First-principles data

| crystal | space group | method | remark | ΔE_f [eV atom⁻¹] |
|---|---|---|---|---|
| NbCoAg | P63/mmc, No. 194 | r2SCAN meta-GGA | - | 0.35 |
| CuAu2AgIn | P3m1, No. 156 | r2SCAN meta-GGA | - | -0.03 |
| Li2HgGeS2Te2 | Fmm2, No. 42 | DFT (PBEsol) | - | -0.55 |
| MgPdCuGe | F-43m | HSE06 hybrid DFT | doubtful: it includes the strain energy of another functional's geometry | -0.43 |